r²SCAN+rVV10 with HSE06 band edges run on Li(110) on Zr-ended SrZrO3(101) (orthorhombic perovskite structure) finished: n-type barrier height = 0.68 eV
r²SCAN with HSE06 band edges run on Nb6C5 on a ZnO(10-10) substrate (remark: this method failed its lab check) finished: n-type barrier height = -0.16 eV, p-type barrier height = 2.66 eV